A neutral calcium self-interstitial in tetragonal Pd2La2Ca (P4/mbm, no. 127) (30-atom simulation cell) was studied in r2SCAN, where its largest host-atom relaxation distance equals 3.257 Å.
A neutral scandium self-interstitial in orthorhombic Pd2Sc5As (Fmmm, no. 69) (32-atom simulation cell) was studied in r2SCAN, where its largest host-atom relaxation distance equals 1.345 Å.
Within PBEsol, a neutral tellurium vacancy (site 3 of 4) in monoclinic Ba2GeTe5 (Cm, no. 8) (32-atom simulation cell) is found to have a largest host-atom relaxation distance of 0.419 Å.
A neutral oxygen self-interstitial in hexagonal Sn3Ti5O (P6_3/mcm, no. 193) (36-atom simulation cell) was studied in r2SCAN, where its largest host-atom relaxation distance equals 1.141 Å.
A neutral selenium self-interstitial in triclinic SnK2Se3 (P-1, no. 2) (36-atom simulation cell) was studied in HSE06, where its largest host-atom relaxation distance equals 0.756 Å.
A neutral boron interstitial defect in trigonal PdZrMg (P31m, no. 157) (27-atom simulation cell) was studied in r2SCAN, where its largest host-atom relaxation distance equals 0.446 Å.
Within r2SCAN, a neutral cerium vacancy in orthorhombic IrCeSb (Pnma, no. 62) (24-atom simulation cell) is found to have a largest host-atom relaxation distance of 0.236 Å.
A neutral hydrogen interstitial defect in orthorhombic AlSc6Mg5 (Cmmm, no. 65) (36-atom simulation cell) was studied in r2SCAN, where its largest host-atom relaxation distance equals 0.094 Å.
Within r2SCAN, a neutral oxygen interstitial defect in tetragonal Co9B2Ge4 (I-42m, no. 121) (30-atom simulation cell) is found to have a largest host-atom relaxation distance of 0.316 Å.
A neutral carbon self-interstitial in hexagonal PtTi3C2 (P6_3/mmc, no. 194) (48-atom simulation cell) was studied in r2SCAN, where its largest host-atom relaxation distance equals 0.163 Å.
A neutral P interstitial in Y8As3PS3 (R-3m) (30-atom cell) was studied in r2SCAN, where its largest host-atom relaxation distance equals 0.062 Å.
A neutral carbon interstitial defect in monoclinic Mo3TaGe4Si4 (Pm, no. 6) (24-atom simulation cell) was studied in r2SCAN, where its largest host-atom relaxation distance equals 0.630 Å.
A neutral Sn interstitial in Mg4Sn3 (Immm) (35-atom cell) was studied in r2SCAN, where its largest host-atom relaxation distance equals 1.010 Å.
Within r2SCAN, a neutral carbon interstitial defect in cubic InPtTi6 (Pm-3, no. 200) (32-atom simulation cell) is found to have a largest host-atom relaxation distance of 0.431 Å.
Within PBEsol, a neutral carbon self-interstitial in trigonal Al2NbHf5C4 (P3m1, no. 156) (36-atom simulation cell) is found to have a largest host-atom relaxation distance of 0.169 Å.
A neutral silicon vacancy in orthorhombic Ge5Si2C (Cmm2, no. 35) (32-atom simulation cell) was studied in r2SCAN, where its largest host-atom relaxation distance equals 0.489 Å.
A neutral silver antisite on the copper site in trigonal In3CuAg8 (P3m1, no. 156) (48-atom simulation cell) was studied in r2SCAN (remark: doubtful: the cells may differ in a second way, such as a distortion that only some of them made, so their differences needn't come from the stated change), where its largest host-atom relaxation distance equals 0.788 Å.
A neutral hydrogen interstitial defect in hexagonal SnCu2Zr (P6_3/mmc, no. 194) (32-atom simulation cell) was studied in r2SCAN, where its largest host-atom relaxation distance equals 0.099 Å.
A neutral Mo interstitial in MoSn3S4Te4 (Cm) (24-atom cell) was studied in r2SCAN, where its largest host-atom relaxation distance equals 0.810 Å.
Within PBEsol, a neutral sodium self-interstitial in orthorhombic NpNaCO5 (Pmn2_1, no. 31) (32-atom simulation cell) is found to have a largest host-atom relaxation distance of 0.198 Å.
Within r2SCAN, a neutral copper interstitial defect in trigonal MgSr2S3 (P-3m1, no. 164) (24-atom simulation cell) is found to have a largest host-atom relaxation distance of 0.633 Å.
Within r2SCAN, a neutral hydrogen interstitial defect in tetragonal ordered IrGa0.75Al0.25 (P4/mmm, no. 123) (32-atom simulation cell) is found to have a largest host-atom relaxation distance of 0.150 Å.
A neutral copper self-interstitial in orthorhombic CuAu5Ca6 (Cmmm, no. 65) (36-atom simulation cell) was studied in r2SCAN, where its largest host-atom relaxation distance equals 1.089 Å.
Within r2SCAN, a neutral boron interstitial defect in rhombohedral Zn3Mg4 (R-3, no. 148) (28-atom simulation cell) is found to have a largest host-atom relaxation distance of 0.541 Å.
A neutral rhodium antisite on the bismuth site (site 3 of 4) in tetragonal Bi8Rh3Y4 (P-4m2, no. 115) (30-atom simulation cell) was studied in r2SCAN, where its largest host-atom relaxation distance equals 0.682 Å.
A neutral strontium self-interstitial in tetragonal Bi2Sr4Sb (I-42d, no. 122) (28-atom simulation cell) was studied in r2SCAN, where its largest host-atom relaxation distance equals 0.412 Å.
A neutral lanthanum vacancy in tetragonal AuMnLa2N (P4/mmm, no. 123) (30-atom simulation cell) was studied in r2SCAN, where its largest host-atom relaxation distance equals 0.167 Å.
Within PBEsol, a neutral silicon self-interstitial in orthorhombic ordered Ge0.0625Si0.9375 (Pmm2, no. 25) (32-atom simulation cell) is found to have a largest host-atom relaxation distance of 0.153 Å.
A neutral O interstitial in Sr2Pd6BSi (C2/m) (30-atom cell) was studied in r2SCAN, where its largest host-atom relaxation distance equals 0.538 Å.
A neutral He interstitial in TeBr4 (C2/c) (30-atom cell) was studied in r²SCAN+D3(BJ), where its largest host-atom relaxation distance equals 0.159 Å.
Within HSE06, a neutral lithium interstitial defect in monoclinic PtRb2As2 (C2/c, no. 15) (30-atom simulation cell) is found to have a largest host-atom relaxation distance of 1.462 Å.
A neutral Sn vacancy (site 1 of 6) in Sn3SiGe4 (Cm) (48-atom cell) was studied in r2SCAN, where its largest host-atom relaxation distance equals 2.396 Å.